tetragonal Cs$_{2}$TiBr$_{5}$I [I4mm, No. 107] (biaxial ε$_{∥}$ = +1%, (110) plane) was studied in r2SCANh+SOC, where its theoretical band gap equals 1.87 eV.

Cu3Au-type MnNi$_{3}$ (+2% strain along [110], no Poisson relaxation) was studied in optB88-vdW, where its theoretical band gap equals 0.00 eV. In the lab, unstrained MnNi3 (ordered fcc, Pm-3m) shows a band gap of 0 eV (metallic, no gap).

Within LDA, cubic MgZn$_{3}$Se$_{4}$ [P$\bar{4}$3m, No. 215] is found to have a theoretical band gap of 1.48 eV.

monoclinic Cu$_{2}$CdGeSe$_{3}$Te [Cm, No. 8] (+1% [010] uniaxial strain) was studied in evGW@r2SCAN (remark: doubtful: the step to a band edge, which was taken from another method's bands, may not hold here), where its theoretical band gap equals 0.23 eV.

orthorhombic Al$_{4}$NP$_{3}$ [Amm2, No. 38] (biaxial ε$_{∥}$ = +0.75%, (001) plane) was studied in HSE, where its theoretical band gap equals 0.33 eV.

HfTi4S3Se7 [P3m1] was studied in r²SCAN, where its theoretical band gap equals 0.00 eV.

Mg3CdSe4 [P-43m] was studied in DD-r2SCANH, where its theoretical band gap equals 3.65 eV.

Mo$_{2}$AlC MAX phase [P6$_{3}$/mmc, No. 194] was studied in PBEsol+DMFT, where its theoretical band gap equals 0.00 eV.